First-principles data

compound	system	theory	shift in the local vacuum level above the surface upon adsorption [eV]
aniline adsorbed on bare Si(111), with adatoms and rest atoms (2×2)	molecular adsorption, coverage 0.65 nm⁻²	r2SCAN+rVV10	-0.35